First-principles data

- elementary step (CH₃)₂NNH₂* → N(CH₃)₂* + NH₂* over Ru(0001) in the presence of 9.8 preadsorbed CO species per nm², in-plane cell area 1.02 nm²: harmonic transition-state theory on rev-vdW-DF2 (remark: this method missed its lab check on clean surfaces' barriers; the layer rearranges into a higher form than its reference, and a lower one may exist; any barrier to entering the layer is left out; may be too fast, as any rise to the separated fragments isn't counted) log10 of the probability of reaction per impinging gas molecule at 300 °C, provided the layer does not block it -1.9
- reaction Ta(N(CH3)2)5(g) + 2 SiH3N(CH3)2(g) → TaSi2(s) + 7 CH3NCH2(g) + 13/2 H2(g): r²SCAN+rVV10//rev-vdW-DF2 (remark: this method missed its lab check, putting depositions too far uphill) electronic contribution to the reaction energy 9.28 eV, ΔG$_{rxn}$ (200 °C, each gas at 1 bar) 0.90 eV, ΔG$_{rxn}$ (300 °C, each gas at 1 bar) -0.56 eV, ΔG$_{rxn}$ (400 °C, each gas at 1 bar) -2.04 eV
- untwisted (0°) bilayer of MgCl$_{2}$ atop GaS with the bottom-to-top stacking sequence AbbA BcA, sites labeled bottom to top, uppercase for anions and lowercase for cations, strained to the same lattice parameter: r²SCAN+rVV10 (remark: not checked against measurements) E$_{VBM}$ − E$_{vac}$ (top-side vacuum, k at 0.25 of Γ→K) -6.347 eV, VBM weight on layer 1 from the bottom 98 %, VBM weight on layer 2 from the bottom 2 %, E$_{CBM}$ at M w.r.t. the vacuum above the top surface -3.623 eV, share of the CBM partial charge density in layer 1 from the bottom 99 %, share of the CBM partial charge density in layer 2 from the bottom 1 %
- amorphous In-Ga-O with In:Ga = 1:5, Ga atom (neighbours O at 1.81, 1.82, 1.86 and 1.92 Å; nearest metal Ga at 2.76 Å; 2.17 Å from the defect) at an O vacancy (charge +2; the missing O was bonded to 1 In and 2 Ga; nearest metals Ga at 2.2 Å, In at 2.3 Å, Ga at 2.7 Å, Ga at 2.9 Å and Ga at 3.3 Å): LAK ΔSCF on r²SCAN geometries (remark: not checked against measurements; a learned potential made the glass; without the cell's charged background, about 0.2 eV higher per unit of positive charge) Ga 2p chemical shift in binding energy, referenced to the average of all Ga sites in the defect-free film 0.55 eV